Calculations on Pb2ZnMgAs4 in I-4 with HISS yield a calculated band-gap energy of 0.44 eV.
Calculations on K2TaNbO6 in Imm2 with r2SCAN+D3(BJ) yield a calculated band-gap energy of 2.46 eV. In experiments on KTa0.5Nb0.5O3 (alloy), the band gap is 3.6 eV.